Computed values

1. Pt<sub>6</sub>Ir<sub>9</sub>Ti<sub>3</sub>H<sub>2</sub> (#21), treated as non-magnetic: r2SCAN volume per atom 14 A^3/atom